Simulation summary

Formula, Space group, System, Functional, Result
tetragonal NbPt4V3, "I4/mmm, no. 139", -, HSE06, density of states within about 0.2 eV of the Fermi level 0.489 states/eV per atom
orthorhombic CuIrNbW, "Pmm2, no. 25", -, BEEF-vdW, density of states within about 0.2 eV of the Fermi level 0.656 states/eV per atom; mean Fermi velocity 4.098 10⁵ m/s
Hf3ZrCN3, Pm-3m, +0.8% biaxial strain in the (110) plane, r²SCAN+SOC, density of states within about 0.2 eV of the Fermi level 0.273 states/eV per atom
rhombohedral CHf2Mg, "R3m, no. 160", -, PBEsol, density of states within about 0.2 eV of the Fermi level 0.616 states/eV per atom; mean Fermi velocity 3.228 10⁵ m/s; shear modulus (Hill average) 32.80 GPa; Young's modulus (Hill average) 88.86 GPa; Drude plasma energy (mean over directions) 3.740 eV; Drude plasma energy (in the basal plane) 4.224 eV
orthorhombic Cu2Ti, "Cmcm, no. 63", -, PBEsol, density of states within about 0.2 eV of the Fermi level 0.541 states/eV per atom
Pt2S3Te, P3m1, -1.5% biaxial strain in the (0001) plane, optB88-vdW, "density of states within about 0.2 eV of the Fermi level 0.252 states/eV per atom; energy relative to the unstrained cell 4.358 meV/atom; mean in-plane stress, positive in tension -2.283 GPa"
trigonal In3Ir2, "P-3m1, no. 164", -, optB88-vdW, density of states within about 0.2 eV of the Fermi level 0.622 states/eV per atom
hexagonal B2Ru3Sc, "P6/mmm, no. 191", in the unit cell of LuRu3B2, optB88-vdW, density of states within about 0.2 eV of the Fermi level 0.635 states/eV per atom
monoclinic BiGeIn, "Cm, no. 8", -, PBEsol, density of states within about 0.2 eV of the Fermi level 0.539 states/eV per atom; mean Fermi velocity 10.06 10⁵ m/s
trigonal Al2Co2Si, "P-3m1, no. 164", -, r²SCAN-L, density of states within about 0.2 eV of the Fermi level 0.618 states/eV per atom
rhombohedral AsCuSiTe, "R3m, no. 160", -, LDA, density of states within about 0.2 eV of the Fermi level 0.293 states/eV per atom; mean Fermi velocity 4.284 10⁵ m/s
tetragonal GaInSrZn2, "I4mm, no. 107", -, r²SCAN+SOC, density of states within about 0.2 eV of the Fermi level 0.321 states/eV per atom
hexagonal InLi6Sn, "P-6m2, no. 187", -, HSE06, density of states within about 0.2 eV of the Fermi level 0.347 states/eV per atom
orthorhombic GaNi2Zr2, "Cmmm, no. 65", -, r²SCAN, "density of states within about 0.2 eV of the Fermi level 0.731 states/eV per atom; Drude plasma energy (mean over directions) 4.649 eV; resistivity times mean free path, ρλ (mean over directions) 9.902 10⁻¹⁶ Ω m²"
rhombohedral Au4PSi, "R-3m, no. 166", -, r²SCAN, "density of states within about 0.2 eV of the Fermi level 0.376 states/eV per atom; Drude plasma energy (mean over directions) 6.696 eV; Drude plasma energy (in the basal plane) 6.872 eV; Drude plasma energy (along c) 6.327 eV; resistivity times mean free path, ρλ (mean over directions) 10.41 10⁻¹⁶ Ω m²; resistivity times mean free path, ρλ (in the basal plane) 9.905 10⁻¹⁶ Ω m²"
hexagonal InY2, "P63/mmc, no. 194", -, GAM, density of states within about 0.2 eV of the Fermi level 1.293 states/eV per atom